elementary step CH2CH* → C2H2* + H* on the Si-terminated (210) surface of HfSi (cell with b < c < a) by r²SCAN+rVV10//rev-vdW-DF2 (remark: the same calculation in rev-vdW-DF2 missed its lab check) -> activation barrier from the adsorbed reactant 1.06 eV
attack of HF in water that breaks the Si-Si bond of SiF3-Si(SiH3)(GeH3)2 (a model cluster for SiGe), explicit solvation by 3 further H2O, 1 mol dm⁻³ etchant, by an associative mechanism by ωB97M-V/SMD//B3LYP-D4 (remark: this method missed its lab check; B3LYP-D4 and ωB97M-V disagree, so the saddle may be misplaced; a lower path may exist) -> gas-phase electronic part of the Gibbs energy barrier at 25 °C 74.9 kJ/mol, continuum solvation part of the Gibbs energy barrier at 25 °C -44.6 kJ/mol, zero-point part of the Gibbs energy barrier at 25 °C 4.0 kJ/mol, thermal enthalpy part of the Gibbs energy barrier at 25 °C 1.8 kJ/mol, entropic (-TΔS) part of the Gibbs energy barrier at 25 °C 47.3 kJ/mol
interstitial H in a non-crystalline In-Ga-Zn mixed oxide (In:Ga:Zn = 1:3:2 by moles of metal) by HSE06 (remark: a learned potential made the glass; not checked against measurements; the RPA puts such levels lower in energy; some of its traps are shallow in r2SCAN, and may ionise in a larger cell) -> standard deviation over sites of the transition level (+1/-1, after any downhill hop at each charge) 0.18 eV
the aqueous cleavage of the Si-N bond of SiF3-NHCH3 (a cluster model of SiCN) by H3PO4, 3 further explicit waters, etchant at 1 mol/L, associative path by LC-ωPBE-D3(BJ)/SMD//B3LYP-D4 (remark: this method missed its lab check; no saddle was found, so a constrained structure stands in for it) -> Gibbs energy of the first transition state relative to the separated reactants (Si-O forms, 25 °C) 35.3 kJ/mol
amorphous phase of In-Ga-Zn-O with 3:2:1 cation stoichiometry, O atom (bonded to 2 In and 2 Ga; 2.74 Å from the defect) at an O vacancy with two H 2.1 and 4.1 Å away (charge +2; as one H on metal and a hydroxyl; the missing O was bonded to 1 In and 2 Ga; the metals nearest to the vacant site are Ga at 2.4 Å, In at 2.5 Å, Ga at 2.6 Å, In at 3.2 Å and In at 3.3 Å) by LAK on r²SCAN geometries (remark: such values missed their lab check; a learned potential made the glass) -> quadrupole coupling C_Q of ¹⁷O -2.76 MHz
O(2×2)/Ru(0001) surface with hcp-site O at 1/4 ML coverage, C atom (bonded to 2 H, C and Zn; C-C 1.52 Å, C-Zn 1.95 Å) of intact adsorbed ZnEt2, coverage = 0.57/nm2 by RPBE ΔSCF on r²SCAN+rVV10 geometries (remark: not checked against measurements; at best metastable, as a reacted form is lower) -> core-level C 1s binding-energy shift (relative to C bonded to 2 H, C and Zn in gaseous ZnEt2, after adding the adsorbate-free surface's work function) -1.13 eV
Al(N(CH3)2)2(Me-amd) adsorbed on Al-terminated NiAl(100), Me-amd: N,N'-dimethylacetamidinate by optB88-vdW//rev-vdW-DF2 (remark: the same calculation in rev-vdW-DF2 missed its lab check on binding energies) -> harmonic free energy of adsorption at 10 Pa (200 °C) -2.29 eV, harmonic free energy of adsorption at 10 Pa (300 °C) -1.90 eV, harmonic free energy of adsorption at 10 Pa (400 °C) -1.51 eV
the sublimation 1/2 Y2(OtBu)2(C5H5)4(s) → YC14H19O(g), molecular crystal, space group P21/c, 2 formula units per primitive cell, hypothetical packing copied from the Er analogue by PBE0-D4//rev-vdW-DF2 (remark: the same calculation in rev-vdW-DF2 missed its lab check on differences between like compounds) -> static sublimation energy (no vibrations) 167.0 kJ/mol, sublimation enthalpy at 298 K 158.0 kJ/mol
bare Co(0001) surface, surface Co atom (bonded to 9 Co, and to O of the adsorbate; 0.1 Å below the adsorbate-free surface's top heavy atom; one of 2 alike) beside intact adsorbed MoOCl4, coverage = 1.19/nm2 by r²SCAN on r²SCAN+rVV10 geometries (remark: at best metastable, as a reacted form is lower) -> Bader charge of Co (ground state) 0.16 e, Bader charge of Co (with the core hole, counting its charge) 0.04 e, local spin moment of Co (ground state) 1.77 μB, local spin moment of Co (with the core hole) 0.47 μB
zinc-blende SiC (3C, F-43m) with 3.12% Zn substitution on the Si sublattice (1.5×10²¹ dopants/cm³), regularly spaced neutral dopants, constrained to the pristine r2SCAN cell, no SO coupling by TASK on r²SCAN geometries (remark: not checked against measurements; its carriers are neither clearly free nor bound; the valence band edge is ill-defined) -> computed mean energy of the lowest minority-spin impurity band in the gap (above the valence band edge) 0.11 eV, computed bottom of the lowest minority-spin impurity band in the gap (above the valence band edge) -0.11 eV, computed top of the lowest minority-spin impurity band in the gap (above the valence band edge) 0.61 eV, filling of the lowest minority-spin impurity band in the gap 92 %, share on Zn of the lowest minority-spin impurity band in the gap 18 %, share on Zn's neighbors of the lowest minority-spin impurity band in the gap 41 %
vacuum-separated Hf0.5Zr0.5O2 (101) slab containing 6 cation planes and constructed from the tetragonal structure (space group P42/nmc), indexed on a 3.6 × 3.6 × 5.2 Å cell, Hf and Zr in alternate planes, bare, doped with 2 N for O and 1 O vacancy per 45 Å² cell, dopants in the middle layers by r²SCAN+rVV10 (remark: not checked against measurements; the doped film is only metastable; includes a rearrangement of a face) -> magnitude of the change on doping in the vacuum-level step 0.30 eV
cubic AlSb (F-43m, cubic), PKA on the Sb sublattice, 24.8 eV transferred to an atom coordinated to 4 Al, single event, 144 atoms per cell, 0 K, initial momentum along [-0.08 -1 -0.75], 33° off the direction to a bonded atom, Sb lying 4.3 Å downrange at a lateral offset of 0.7 Å by r²SCAN (remark: not checked against measurements) -> potential energy over the perfect crystal's (at the trajectory's highest frame) 19.42 eV
alpha-quartz SiO2, carbon at the oxygen position next to a potassium interstitial defect, N↑ − N↓ equivalent to 2 μB at q = +1 and 1 μB at q = 0, higher-lying local minimum at q = 0 by HISS (remark: such values missed their lab check) -> emission width at 0 K (electron capture at charge +1) 0.59 eV, emission width at 0 K (hole capture at charge 0) 0.62 eV
cubic Y2O3, hafnium at the yttrium position next to a vacancy on the oxygen sublattice, most stable configuration of each charge state by DD-r²SCAN (remark: the supercell may bias an open shell's anisotropy; not checked against measurements) -> slope of the formation energy with tensile biaxial strain in the (001) plane (charge 0, minimum over orientations) 41 meV/%, slope of the formation energy with tensile biaxial strain in the (001) plane (charge 0, maximum over orientations) 52 meV/%, slope of the formation energy with tensile strain under uniaxial stress along [110] (charge 0, minimum over orientations) -7 meV/%, slope of the formation energy with tensile strain under uniaxial stress along [110] (charge 0, maximum over orientations) 46 meV/%
single interstitial Ir atom in a-Ta2O5, q = +2, E_F = E_g/2 above the VBM, average of the lowest-energy sites of all cells by PBEsol on r²SCAN geometries (remark: not checked against measurements; a learned potential made the glass) -> solution energy (against bulk Ir) 2.47 eV, solution energy (against a free Ir atom) -5.90 eV
zinc-blende BAs, carbon at the arsenic position next to a vacancy on the boron sublattice, charge -1, C3v symmetry, local vibrational mode: the 2nd highest of 5, mostly of atoms other than the defect's C, 2-fold degenerate, in a phonon gap by r²SCAN (remark: its lab check passed, but had no case like this; the ground state's spin is unsure; another spin is lower in r2SCAN) -> harmonic wavenumber 552 cm-1, harmonic wavenumber (64-site cell, one k-point) 557 cm-1
near-interface H interstitial in Si3N4/Si(111), distance to interface 1 = 5.4 Å, in a-Si3N4, CN(N) = 1 at q = +1, CN(Si) = 1 at q = -1 by HISS (remark: one site in one model; its depth differs with its charge; the same calculation in HSE06 missed its lab check) -> transition level above valence band of Si (+1/-1) 1.17 eV
an intermediate of the gas-phase ligand exchange Rh(CH3)3F3 + Al(CH3)3 → Rh(CH3)4F2 + Al(CH3)2F, doublet, whose only reacting bonds are the old Rh-F and the new Al-F by ωB97X-D3(BJ) -> F-Al distance (additional bond between the two reactants) 1.82 Å, F-Al Mayer bond order (additional bond between the two reactants) 0.55, total Hirshfeld charge on the first reactant's atoms -0.06 e, net spin population on the first reactant's atoms 0.04
amorphous phase of In-Ga-Zn-O with 1:3:6 cation stoichiometry, O atom (bonded to 1 In, 1 Ga and 1 Zn; 3.48 Å from the defect) at an O vacancy (charge 0; the missing O was bonded to 1 In, 1 Ga and 2 Zn; nearest metals Zn at 1.6 Å, Zn at 1.7 Å, In at 2.2 Å, Ga at 2.4 Å and Zn at 2.8 Å) by HSE06 on r²SCAN geometries (remark: such values missed their lab check; a learned potential made the glass) -> quadrupole coupling C_Q of ¹⁷O 3.45 MHz
GaN, ruthenium at the gallium position, charge -1, spin 2, about Cs symmetry, nucleus: Ga with 4 N at 1.91 to 1.96 Å, 3.22 Å from the atom with the most spin, mean of 4 alike by PBEsol on HSE06 geometries (remark: the ground state is unsure) -> quadrupole coupling eQVzz/h of ⁶⁹Ga -9.74 MHz, net spin on the atom (in its Voronoi cell) 0.022 electrons
gaseous SiH2(NH2)2, name: diaminosilane by binary-encounter-Bethe (BEB) theory on G0W0 levels//ωB97X-D3(BJ) (remark: not checked against measurements) -> electron energy at the peak of the ionization cross section 72 eV
bare hexagonal La2O3(0001) surface, Cl atom (bonded to 3 La of the surface) of reacted SiCl4 (split into Cl3Si (on La and O) and Cl (on La)), coverage = 0.83/nm2 by PBEsol ΔSCF on r²SCAN+rVV10 geometries (remark: not checked against measurements; other products may be lower; a little less sure, as it converged slowly) -> core-level Cl 2p3/2 binding-energy shift (relative to Cl bonded to Si in gaseous SiCl4) -4.30 eV
amorphous In-Zn-O with In:Zn = 1:2, 18 O atoms (those within 4 Å of the defect) at an O vacancy with one H 2.9 Å away (charge -1; as H on metal; the missing O was bonded to 1 In and 3 Zn; the metals nearest to the vacant site are Zn at 1.5 Å, Zn at 1.6 Å, Zn at 1.9 Å, In at 2.7 Å and In at 2.9 Å) by r²SCAN (remark: not checked against measurements; a learned potential made the glass; metals trap two of the electrons, and in HSE06 such forms are almost never as stable as charge +1; without the cell's charged background, about 0.2 eV higher per unit of positive charge) -> mean initial-state O 1s binding-energy shift (relative to the same atoms without the defect) -0.02 eV
amorphous Ga-Zn-O with Ga:Zn = 1:2, O atom (bonded to 1 Ga and 3 Zn; to 1 Ga and 2 Zn without the defect; 3.01 Å from the defect) at interstitial H (charge -1; as a hydroxyl; nearest metals Zn at 2.4 Å, Zn at 2.4 Å, Zn at 2.7 Å, Zn at 2.9 Å and Ga at 3.3 Å) by LAK on r²SCAN geometries (remark: such values missed their lab check; a learned potential made the glass; metals trap two of the electrons, and in HSE06 such forms are almost never as stable as charge +1; includes a lasting rearrangement of the glass) -> quadrupole coupling C_Q of ¹⁷O 3.00 MHz
tetragonal Ru2Al3 (I4/mmm, tetragonal), molybdenum diffusion by exchange with a vacancy, on the Al sublattice, in a pair with one Al vacancy by RPBE on r²SCAN geometries (remark: not checked against measurements; activation energies built on it missed their lab check) -> migration barrier (within the (001) plane) 0.94 eV, upper bound on the migration barrier (in all three dimensions) 3.45 eV, top of the highest hop in which the guest moves (above the lowest guest-vacancy pair) 0.94 eV
Ir(111)-(2×2)-O (fcc hollow, 1/4 ML), band of the skeletal bend at CH bonded to two C and Ir (the 3rd highest in wavenumber of 4 such; one mode per cell) at the reacting site after the step RuCp2 → Ru(C5H5)* + C5H5*, cell area 1.0 nm² by r²SCAN+rVV10 (remark: such values missed their lab check in r2SCAN+rVV10; the product may have lower forms) -> harmonic wavenumber 608 cm-1, harmonic wavenumber with D in place of H 540 cm-1
CH3C* → CH2C* + H* on Al/Cu-terminated θ-CuAl2(101) by harmonic transition-state theory on r²SCAN+rVV10//rev-vdW-DF2 (remark: the same calculation in rev-vdW-DF2 missed its lab check on barriers; the surface itself rearranges) -> log10 of the backward rate constant in s⁻¹ (300 °C, per site at unit coverages) 5.9
amorphous Hf0.5Zr0.5O2 on amorphous SiO2, Si atom (bonded to 3 O at 1.66 to 1.70 Å and 1 Zr at 2.88 Å; 1.4 Å from the defect's centre; 0.9 Å into the amorphous SiO2 from the interface) at an O vacancy (charge 0; 0.3 Å into the amorphous Hf0.5Zr0.5O2 from the interface) in a stack by HSE06 ΔSCF (remark: atoms' shifts narrowly missed their lab check; one small model of the interface; the frozen core made Si's shifts 12% too large in test molecules) -> core-level Si 2p binding-energy shift (relative to the mean line inside the amorphous SiO2 without the defect) -1.77 eV
interstitial O near the interface of amorphous Al2O3 on amorphous InGaZn4O7, 0.1 Å into the amorphous Al2O3 from interface 1, bonded to 2 O at charge +2, bonded to 2 Al + 3 Zn at charge -2 by r²SCAN (remark: one site in one model; one charge is only metastable; the glass itself may hold the carrier; its depth differs with its charge; the same calculation in HSE06 missed its lab check) -> transition level above valence band of amorphous InGaZn4O7 (+2/+1) -0.33 eV
the reaction Si2H6* → SiH3SiH2* + H* on Si-terminated tetragonal WSi2(112) precovered with 12.9 O per nm², 1.24 nm² cell by rev-vdW-DF2 (remark: the surface itself rearranges; may include a further rebuilding of the surface) -> Si-H distance in the transition state (breaking bond) 2.12 Å, magnitude of the transition state's imaginary frequency (rigid slab) 1115 cm-1, net Bader charge on the adsorbate in the transition state -0.32 e, zero-point correction to the forward barrier -0.06 eV
amorphous ZrSiO4 network, reaction Si-O + NH3 → Si-NH2 + H-O of one molecule with one Si-O bond, single site chosen for a low-energy product: bond length 1.68 Å, Si under attack bound to 4 O, departing O bound to 1 Si and 2 Zr with angles of 101° and 129° to that bond by transition-state theory on r²SCAN+rVV10 (remark: not checked against measurements; a learned potential made the glass; other bonds change too; the search is unsure in glasses with a metal; includes the molecule's move from another atom, where it may react more easily; no tunnelling or back reaction) -> log10 of the rate constant in s⁻¹ (once the molecule is beside the bond, 400 °C) -6.3, log10 of the rate constant in s⁻¹ (once the molecule is beside the bond, 900 °C) 1.7
thermal ALD of TiSi2 on Si/Ti-terminated C54-TiSi2(131) (axes a < b < c) from Ti(CH3)2Cp2, then SiH4, doses: 10 Pa for 2 s then 100 Pa for 10 s, with 5 s purges by a mean-field microkinetic model on optB88-vdW//rev-vdW-DF2 (worse than guessing on published processes) (remark: this model missed its lab check; the model has no sink for the precursor's carbon, so any that stays limits growth; saturation is unsure, as dense layers rebuild the surface; no growth of TiSi2, with solid C favoured; that may be false, as this functional puts deposition too far uphill) -> net Si growth per cycle (100 °C) 0.00 atoms/nm², net Ti growth per cycle (100 °C) 0.00 atoms/nm², net Si growth per cycle (400 °C) 0.00 atoms/nm², net Ti growth per cycle (400 °C) 0.00 atoms/nm²